Calculations on the (010) face of CdHg₂Te₅Zn₂ (#160) (thickness t = 8.9 Å) with LDA (remark: doubtful: it includes the strain energy of another functional's geometry) yield an E_surf of 0.30 J/m2. With HSE06, we obtain for the (112̄0) face of P₂SrZn₂ (#164) (thickness t = 8.1 Å) an E_surf of 0.71 J/m2. Calculations on the (112̄0) face of AlHPRb (#186) (thickness t = 7.9 Å) with HSE06 yield an E_surf of 0.48 J/m2. Calculations on the (001) face of AgBiMg (#129) (thickness t = 20.6 Å) with PET-OMat-S (machine-learned potential) yield an E_surf of 0.20 J/m2. With PET-MAD-S 1.6+D3(BJ) (machine-learned potential), we obtain for the (010) face of AlN₄ScY₂ (#12) (thickness t = 8.1 Å) an E_surf of 2.60 J/m2. With AM05, we obtain for the (100) face of B₂Co₂Mg (#139) (thickness t = 6.9 Å) (remark: doubtful: it includes the strain energy of another functional's geometry) an E_surf of 2.92 J/m2. With HSE06, we obtain for the (100) surface of Ni6GeTe2 (I4mm) (3.7 Å film) (remark: doubtful: it includes the strain energy of another functional's geometry) an E_surf of 1.18 J/m2. Calculations on the (0001) face of Co₂Ni₃ (#166) (thickness t = 10.0 Å) with r²SCAN yield an E_surf of 1.97 J/m2.